Computed values

compound; symmetry; theory; result
orthorhombic Rb₂PbCl₄; Pbam, No. 55; r2SCAN+rVV10; "4p-projected electron count per Rb site in the occupied bands 6.0; occupied Rb 4p band center relative to the valence band maximum -9.12 eV; 6s-projected electron count per Pb site in the occupied bands 2.0; occupied Pb 6s band center relative to the valence band maximum -5.94 eV; 6p-projected electron count per Pb site in the occupied bands 1.2; 3p-projected electron count per Cl site in the occupied bands 5.6"
LiAlTe2; I-42d; HSE06; "theoretical Eg (direct) 3.08 eV; bandgap calculated with spin–orbit coupling (SOC) 2.84 eV; theoretical minimum direct band gap with spin-orbit coupling 2.84 eV"
orthorhombic CsHgPuS₃; Cmcm, No. 63; r2SCAN+rVV10; magnetic moment 0.83 μ_B/atom
triclinic C₂₈H₂₆Mn₂N₄O₁₀; P1̄, No. 2; r2SCAN+rVV10; magnetization 0.18 T